First-principles data

| formula | symmetry | case | method | remark | isotropic ⁴³Ca hyperfine coupling a [MHz] | anisotropic ⁴³Ca hyperfine constant b (A∥ = a + 2b) [MHz] |
|---|---|---|---|---|---|---|
| β-gallium(III) oxide | C2/m | Ga-site Ca neighboring an O monovacancy, charge +3, spin 1, on the Ga site with 4 O at a mean 1.84 Å and the O site with 3 Ga at a mean 1.91 Å, about C1 symmetry, nucleus: Ca with 5 O at 2.09 to 2.50 Å, part of the defect, 2.37 Å from the atom with the most spin | PBEsol on HSE06 geometries | the isotropic part lacks core polarization | 2.16 | 0.08 |